DFT results

Within DD-PBE0 on HSE06 geometries, a substitutional aluminum impurity at the silicon site complexed with a substitutional nitrogen impurity at the oxygen site in α-quartz silicon dioxide (Q = 0, S = 1, ~C1) (remark: such values missed their lab check; not corrected for spin contamination; values under 150 MHz may be the supercell's) is found to have a spin-spin contribution to the zero-field splitting D of 52677 MHz and a magnitude of the zero-field splitting parameter E (spin-spin contribution only) of 67 MHz. Within DD-PBE0 on HSE06 geometries, Al on N's site in wurtzite AlN (space group P63mc) (charge 0, spin 1, about C3v symmetry) (remark: such values missed their lab check; not corrected for spin contamination) is found to have a spin-spin contribution to the zero-field splitting D of 3613 MHz and a magnitude of the zero-field splitting parameter E (spin-spin contribution only) of 0.00 MHz. Within PBEsol on HSE06 geometries, In on Si's site next to a vacancy of Si in diamond cubic Si (space group Fd-3m) (charge -1, spin 1, about D3d symmetry) (remark: such values missed their lab check; not corrected for spin contamination; values under 150 MHz may be the supercell's) is found to have a spin-spin contribution to the zero-field splitting D of 126 MHz and a magnitude of the zero-field splitting parameter E (spin-spin contribution only) of 0.00 MHz. A substitutional magnesium impurity at the silicon site in 4H-silicon carbide (space group #186) (4H polytype, charge state 0, S = 1, at the quasi-cubic Si site, approximately Cs symmetry) was studied in DD-PBE0 on HSE06 geometries (remark: such values missed their lab check; not corrected for spin contamination), where its spin-spin contribution to the zero-field splitting D equals 1521 MHz and its magnitude of the zero-field splitting parameter E (spin-spin contribution only) equals 164 MHz. Interstitial C in beta-Si3N4 (space group P63/m) (charge 0, spin 1, about Cs symmetry) was studied in DD-PBE0 on HSE06 geometries (remark: such values missed their lab check; not corrected for spin contamination; values under 150 MHz may be the supercell's), where its spin-spin contribution to the zero-field splitting D equals 41963 MHz and its magnitude of the zero-field splitting parameter E (spin-spin contribution only) equals 108 MHz.